Compound & System & Method & Remark & Grafting energy per molecule from the vapour onto the ungrafted surface (favourable when negative) [eV] \\
\hline
clean Cu(111) & ordered monolayer of the thiol C10H5F17S (R-SH → RS* + ½ H2, R = 1H,1H,2H,2H-perfluorodecyl), 2.6 molecules/nm², 1 per cell & optB88-vdW on rev-vdW-DF2 geometries & not checked against measurements; without the metal adatoms that real thiolates bind & -1.93 \\
bare α-Al2O3(0001) & ordered monolayer of the carboxylic acid C13H26O2 (R-COOH → RCOO* + H*, R = dodecyl, H* on a surface anion), 2.56 molecules per nm², 1 per cell & BEEF-vdW on rev-vdW-DF2 geometries & not checked against measurements & -2.93 \\
clean (001) surface of monoclinic HfO$_{2}$ & ordered monolayer of the carboxylic acid C7H6O2 (R-COOH → RCOO* + H*, R = phenyl, H* on a surface anion), 2.53 molecules/nm², 2 per cell & optB88-vdW on rev-vdW-DF2 geometries & not checked against measurements; includes a rearrangement of the surface & -3.10 \\
bare W(110) & ordered monolayer of the thiol C6H5F9S (R-SH → RS* + ½ H2, R = 1H,1H,2H,2H-perfluorohexyl), 2.83 molecules per nm², 1 per cell & optB88-vdW on rev-vdW-DF2 geometries & not checked against measurements & -2.97 \\